DFT results

Formula; Space group; Method; Volume-normalized absorption cross section of a small nanosphere in water (400–700 nm) [μm²/μm³]; Volume-normalized absorption cross section of a small nanosphere in water (700–1350 nm) [μm²/μm³]
As5PZn8; F-43m; r2SCAN meta-GGA; 9.2; 8.7
BiCSc4Si; Cmcm; r2SCAN meta-GGA; 13; 5.9
SrCu4Ga4; I4/m; r2SCAN meta-GGA; 11; 3.0
CrPtZn2; Fm-3m; r2SCAN meta-GGA; 15; 5.6
CoPdSnTi; I-4m2; r2SCAN meta-GGA; 10; 4.1
Au4Ca3In; R-3m; r2SCAN meta-GGA; 26; 3.9
Cu2Ga2Hf; P4/nmm; r2SCAN meta-GGA; 15; 6.7
Nb6PdPt; Pm-3; r2SCAN meta-GGA; 9.6; 2.8
Pd3Pt2Au; P4/mmm; r2SCAN meta-GGA; 15; 2.7
SrZn4; Cmcm; r2SCAN meta-GGA; 22; 3.8
AuC3Ti4; P63/mmc; r2SCAN meta-GGA; 15; 5.1
Cu2In2Mg; P-3m1; r2SCAN meta-GGA; 7.0; 6.1
NiPd3Sn2; Ibam; r2SCAN meta-GGA; 19; 3.9
FeNiScZr; P4mm; r2SCAN meta-GGA; 15; 5.7
Ga6HfPt; R-3m; r2SCAN meta-GGA; 9.6; 5.1
RhGe4P4; P1; r2SCAN meta-GGA; 5.7; 6.7
PdRh3Sn2; Pmc21; r2SCAN meta-GGA; 18; 4.2
Bi3Te4; R-3m; r2SCAN+rVV10; 6.9; 3.2
Nb2NiZn3; P63/mmc; r2SCAN meta-GGA; 15; 4.5
AlGaTi; I41/amd; r2SCAN meta-GGA; 15; 5.0
AuPt4Si3Y2; P-4m2; r2SCAN meta-GGA; 22; 6.2
NdSb (neodymium antimonide); Fm-3m; r2SCAN+rVV10; 13; 5.9
ZrGa; Cmcm; r2SCAN meta-GGA; 15; 7.1
Ca3In3IrSn2; P-62m; r2SCAN meta-GGA; 16; 4.7